amorphous In-Ga-Zn oxide (In:Ga:Zn = 2:1:3), O atom (bonded to 2 In and 1 Zn; 1.88 Å from the defect) at interstitial H (charge +1; as a hydroxyl; nearest metals In at 2.3 Å, Zn at 2.5 Å, In at 2.6 Å, Zn at 3.0 Å and In at 3.1 Å) by LAK on r²SCAN geometries (remark: such values missed their lab check; a learned potential made the glass) => oxygen-17 quadrupolar coupling C_Q 3.76 MHz
PH3 adsorbed on bare θ-TaN(0001), ending in Ta, coverage 1.12 per nm², reacted: split into PH (on Ta) and 2 × H (on Ta), 2 P-H bonds opened by r²SCAN+rVV10 (remark: this method missed its lab check; the surface is metastable, as it has a lower form; other products may be lower) => reactive chemisorption energy, gas-phase reference (negative = exothermic) -5.81 eV
4H-SiC (P63mc) with Sn on 0.781% of the Si sites (3.8×10²⁰ cm⁻³), periodic array of neutral dopants, site beside 4 C (hexagonal), at the undoped r2SCAN lattice, a competing form, moved to the site beside 4 C (quasi-cubic), site symmetry 3m by r2SCAN (remark: not checked against measurements) => energy relative to the preferred configuration with 3m site symmetry 0.04 eV, average first-shell distance around tin 2.086 Å, min. NN distance of Sn 2.085 Å, max. Sn NN distance 2.089 Å, Sn off-centering distance 0.01 Å
otherwise H-covered Si(001) with a (2×1) reconstruction, reaction SiH3CH3(g) → SiH3* + CH3* (dissociative adsorption; SiH3 goes to the Ge atom and CH3 to the Si atom) at the two atoms of one dimer (bare Si and bare Ge), 2.36 nm² cell by transition-state theory on rev-vdW-DF2//r²SCAN+rVV10 (remark: r2SCAN+rVV10 missed its lab check on barriers) => log10 of the surface reaction rate constant in s⁻¹, starting from the adsorbed state, at 800 °C 5.6, log10 of the surface reaction rate constant in s⁻¹, starting from the adsorbed state, at 1000 °C 6.6
Al substituting for Hf at the 180° domain wall on (100) in ferroelectric orthorhombic (Pca2_1) HfO2, with the tetragonal pattern kept and the polar layers in register, charge -1, defect at (0, 0, 0) of the non-polar parent's cell, one defect per 51 Å² of wall by r²SCAN+rVV10 (remark: not checked against measurements; uncorrected for its images' field, which can attract the wall) => magnitude of ΔE between the domains on either side of the wall 0.010 eV
monoclinic (P21/c) Hf0.5Zr0.5O2 with Ni on 9.38% of the cation sites and compensating vacancies on 4.69% of the O sites, stress-free, one quasi-random Zr15Hf14Ni3O61 cell by LDA (remark: not checked against measurements) => relative energy with respect to the ferroelectric Pca2_1 phase -31.4 meV per formula unit
CH3CH2O on the (0001) surface of cobalt by optB88-vdW//rev-vdW-DF2 (remark: the same calculation in rev-vdW-DF2 missed its lab check) => formation energy w.r.t. CH4(g) + H2O(g) + H2(g) 0.62 eV
diamond cubic Si, substitutional chromium impurity (Cr_Si), charge -1, spin 3/2, about C3v symmetry, nucleus: Si with 4 Si at 2.34 to 2.36 Å, 5.86 Å from the atom with the most spin, mean of 3 alike by HSE06 (remark: the isotropic part lacks core polarization) => ²⁹Si isotropic hf coupling (Axx + Ayy + Azz)/3 -3.02 MHz, anisotropic ²⁹Si hyperfine constant b (A∥ = a + 2b) -0.25 MHz
low-density amorphous InGaZnO4 (5.24 g/cm³), O atom (neighbours Ga at 1.93 Å (which has 5 O), Zn at 1.97 Å (4 O), In at 2.18 Å (5 O), In at 2.34 Å (4 O); 4.65 Å from the defect) at an O vacancy holding one H (charge 0; as H on metal; the missing O was bonded to 1 In, 1 Ga and 1 Zn; nearest metals Ga at 1.7 Å, Zn at 1.9 Å, Zn at 2.9 Å, In at 3.1 Å and In at 3.6 Å) by r2SCAN (remark: a learned potential made the glass; it may ionize in a larger cell) => atomic s spin population ρs in the PAW sphere 0.006 electrons, p contribution to the atom's net spin in its projector augmented-wave (PAW) sphere 0.034 electrons
amorphous Ga-Zn-O with Ga:Zn = 1:2, O atom (of those within 4 Å) whose 1s level changes most at an O vacancy (charge +2) by HSE06 ΔSCF on r²SCAN geometries (remark: not checked against measurements; a learned potential made the glass; most sites include a lasting rearrangement of the glass) => O 1s ΔBE spread (1σ over 7 sites) 0.45 eV
gaseous RuI, name: ruthenium monoiodide by ωB97M-V//ωB97X-D3(BJ) => weight of Ru-centered 4d orbitals in the vertical-ionization hole orbital 68 %, weight of Ru-centered 5s orbitals in the vertical-ionization hole orbital 18 %, weight of I-centered 5p orbitals in the vertical-ionization hole orbital 12 %, r_rms of the orbital vacated on vertical ionisation 1.5 Å
cyclo[CH(O)CHCHCHCH]_ads → Cp_ads + O_ads on the (111) facet of Ir by RPBE//rev-vdW-DF2 (remark: not checked against measurements) => reaction energy for separately adsorbed reactants and products -0.38 eV
gas-phase reaction [Au(iPr-fmd)]2 → 2 Au(iPr-fmd), iPr-fmd: N,N'-diisopropylformamidinato by ωB97M-V//PBE0-D3(BJ) (remark: not checked against measurements) => dissociation enthalpy ΔH at 298 K 512.8 kJ mol⁻¹, ΔG_rxn at 298 K and 1 bar 437 kJ mol⁻¹, ΔG_rxn at 500 K and 1 bar 384 kJ mol⁻¹, ΔG_rxn at 700 K and 1 bar 333 kJ mol⁻¹
bixbyite In2O3 [Ia-3], tungsten dopant on an indium site (W_In), C2-symmetric In site, charge +3, no free-carrier scattering by r²SCAN + T-matrix and Boltzmann transport (remark: this method missed its lab check on dopants that give free carriers; the defect's scattering is probably a little low) => defect concentration for a 10% reduction in lattice thermal conductivity at room temperature 3.6e+19 per cm³, defect concentration for a 50% reduction in lattice thermal conductivity at room temperature 7.3e+20 per cm³
t-phase Hf0.5Zr0.5O2 (space group P42/nmc) with 12.5 cation% Ce, clamped to the polar phase's (111) plane at 0% biaxial strain, in its own lowest orientation, one quasi-random Hf14Zr14Ce4O64 cell by PBEsol (remark: not checked against measurements; the tetragonal cell is distorted, and is tetragonal only on average) => min(apc, bpc, cpc) 5.111 Å, pseudocubic lattice parameter bpc, with apc ≤ bpc ≤ cpc 5.123 Å, pseudocubic long-axis length 5.204 Å
gas-phase reaction SiPh(OMe)3 + NH3 → SiPh(NH2)(OMe)2 + MeOH by transition-state theory on r²SCAN-D4//PBE0-D3(BJ) (remark: not checked against measurements; the barrier from the reactants' complex may be much higher) => lg(k′/s⁻¹) at 200 °C and 100 Pa coreactant partial pressure, pseudo-first-order -11.1, lg(k′/s⁻¹) at 300 °C and 100 Pa coreactant partial pressure, pseudo-first-order -8.9, lg(k′/s⁻¹) at 400 °C and 100 Pa coreactant partial pressure, pseudo-first-order -7.3
a-Ta2O5 (4.7 OH/nm²), reaction [C4H9O3P]H* + Ru(EtCp)2 → [C4H9O3P]Ru(EtCp)* + EtCpH (Ru(EtCp)2 = bis(ethylcyclopentadienyl)ruthenium) at a full inhibitor layer of butylphosphonic acid (bound by BuPO3H2 + OH* → PC4H10O3* + H2O; 4.7 per nm²), less one molecule per cell,, 1.27 nm² cell, gas at 10 Pa by transition-state theory on r²SCAN+rVV10 (remark: not checked against measurements; one patch of a glass that a learned potential made; the reference layer relaxed to a lower form; the separated products may be too high; the slab has a lower form; with estimated vibrations) => Arrhenius activation energy for desorption of the gaseous product at 250 °C 1.45 eV, lg(A/s⁻¹), desorption of the gaseous product, T = 250 °C 19.6, log10 of the first-order rate constant for desorption of the gaseous product in s⁻¹ at 250 °C 5.7
asymmetric 43.2° grain boundary (5 -8 4)/(-10 -2 1) (Σ35) in L12 Al3Li by r2SCAN => largest Voronoi-vertex distance to the nearest nucleus 2.28 Å
the gas-phase reaction WOF4(py) → WOF4 + pyridine, py: pyridine by CCSD(T)//PBE0-D3(BJ) => bond dissociation enthalpy (BDE) at 298 K 119.9 kJ mol⁻¹
amorphous Si3N4 film surface with NH2 and NH site densities of 4.3 and 4.3 nm⁻², respectively, reaction Mo(CO)6 → Mo(CO)5* + CO at a full inhibitor layer of HCOOH (bound by HCOOH + NH2* → CHO2* + NH3; 4.3 per nm²), 1.16 nm² cell by rev-vdW-DF2//r²SCAN+rVV10 (remark: not checked against measurements; an unconfirmed saddle; its edge-sharing tetrahedra may be unusually reactive; one patch of a glass that a learned potential made; the slab has a lower form) => ETS − E(separated reactants) 0.92 eV, surface reaction barrier starting from the adsorbed state 1.39 eV, transition-state energy difference between the inhibited and uninhibited surfaces (inhibited − uninhibited, each at its best site) 0.26 eV
O vacancy with added S near the amorphous Al2O3/amorphous InGaZnO4 interface, 5.1 Å into the amorphous Al2O3 from interface 1 by TASK (remark: one site in one model; includes a wider rearrangement of the stack; the same calculation in HSE06 missed its lab check) => thermodynamic charge-state transition energy (+4/+2) measured from the valence band top of amorphous InGaZnO4 0.46 eV
monoclinic HfO2, interstitial ruthenium atom (Ru_i), net spin 1 μB at charge +1 and 0 μB at charge 0 by HISS (remark: the host also self-traps holes; such values missed their lab check) => Eem^vert (h⁺ capture, initial q = 0) 3.77 eV, vertical photoionization energy for hole emission from charge state +1 5.69 eV
oxygen vacancy near the a-SiO2/a-InGaZnO4 interface (model 2), 6.6 Å into the amorphous InGaZnO4 from interface 1 by HSE06 (remark: one site in one model; a metastable level; the glass itself may hold the carrier; this method missed its lab check) => thermodynamic charge-state transition energy (+1/0) measured from the valence band top of amorphous InGaZnO4 1.98 eV
free-standing brookite TiO2(100) slab with 6 cation layers, indexed on a 9.2 × 5.4 × 5.1 Å cell, with 3 H2O taken up on each face per 28 Å² cell by r²SCAN+rVV10 (remark: the same calculation in HSE06 missed its lab check; some molecules are loosely bound and turn easily; sensitive to the arrangement of H; the k-mesh can miss a band edge) => IE from the bulk valence band edge (two-face mean) 6.85 eV